Calculations on a neutral Te vacancy (site 4 of 4) in AuGaTe2 in P1 (32-atom cell) with HSE06+D3(BJ) yield a calculated largest gap near E<sub>F</sub> of 0.667 eV and a calculated ε(lowest unoccupied) − ε(highest occupied) of 0.667 eV.
With HSE06, we obtain for neutral Ge<sub>Ni</sub> (12-fold site) in BaNi<sub>3</sub>Ge<sub>2</sub> in P6<sub>3</sub>/mmc (36-atom supercell, referenced to the pure elements) (remark: doubtful: it includes the strain energy of another functional's geometry) a formation enthalpy of 0.14 eV.
With r2SCAN+SOC, we obtain for a neutral W-on-Al antisite (site 2 of 3) in WAl3 in Pmm2 (32-atom cell) a density of electronic states g(E) within roughly 0.4 eV on either side of the Fermi level of 0.351 states/eV per atom.
With vdW-DF-C09, we obtain for the (100) surface plane of Ag<sub>4</sub>Cu in I4/m (9.5 Å slab) (remark: doubtful) a density of electronic states g(E) within roughly 0.2 eV on either side of the Fermi level of 0.259 states/eV per atom.
With HSE06, we obtain for neutral Nb<sub>Ta</sub> in Ti<sub>2</sub>TaNbC<sub>4</sub> in Pmmm (32-site supercell) a density of electronic states g(E) within roughly 0.4 eV on either side of the Fermi level of 0.211 states/eV per atom.
Calculations on a sheet of palladium selenite in C2/m (thickness of 2 layers) with rVV10 yield a cleaving energy of 0.51 J/m2.
Calculations on the (110) surface plane of K<sub>3</sub>Sb<sub>2</sub> in C2/c (6.4 Å slab) with r²SCAN yield a conduction band minimum below the vacuum level of 1.34 eV.
Calculations on SrAl<sub>2</sub> in P6/mmm with LDA (remark: doubtful: it includes the strain energy of another functional's geometry) yield a formation energy from the elements of -0.24 eV atom⁻¹.
With r²SCAN, we obtain for Ni substituting for Si in Mg2SiO4 in P-3m1 (1 in 6) a substitutional energy of 8.54 eV.
Calculations on the (11-20) surface plane of MgZnS<sub>2</sub> in P3m1 (9.7 Å slab) with HSE12 yield a calculated band gap of 4.38 eV.
Calculations on neutral V<sub>Y</sub> (site 2 of 3) in Y<sub>5</sub>CS<sub>5</sub> in P-1 (33-site supercell) with LDA yield a density of electronic states g(E) within roughly 0.4 eV on either side of the Fermi level of 0.045 states/eV per atom.
Calculations on neutral V<sub>Ga</sub> in PdGaO<sub>2</sub> in P6<sub>3</sub>/mmc (32-atom supercell, referenced to the pure elements) with MS-PBEl (remark: doubtful: it includes the strain energy of another functional's geometry) yield a formation enthalpy of 6.18 eV.
When NbP2 (C2/m) is measured, the density is 5.392 g/cm³ (X-ray). With r²SCAN, we obtain for niobium diphosphide in P-1 a unit-cell parameter a of 3.292 Å, a lattice parameter b of 4.727 Å, a c-axis length of 6.843 Å, a density of 5.342 g/cm³, a mean NN distance of 2.457 Å and an avg. distance from Nb to its 11 NNs of 2.762 Å.
Calculations on MoW<sub>7</sub>N<sub>8</sub> in Imm2 with PET-OMat-S (machine-learned potential) yield a G<sub>VRH</sub> of 201.8 GPa, a VRH Young's modulus of 512.9 GPa, a highest phonon frequency at q = 0 for the cell used in the calculation of 588.1 cm⁻¹, an alloy formation enthalpy from the P63/mmc parent compounds MoN and WN of 6.789 meV per atom, a Poisson's ratio ν<sub>H</sub> in the Hill approximation of 0.271 and a polycrystalline longitudinal sound velocity of 6.520 km/s.
With HSE06, we obtain for Sn<sub>4</sub>SeS<sub>4</sub> in I4/m a density of electronic states g(E) within roughly 0.4 eV on either side of the Fermi level of 0.325 states/eV per atom.
With HSE06, we obtain for the (110) surface plane of Nb<sub>8</sub>Mo in I4/mmm (13.8 Å slab) (remark: doubtful: it includes the strain energy of another functional's geometry) a surface energy γ of 2.32 J/m2.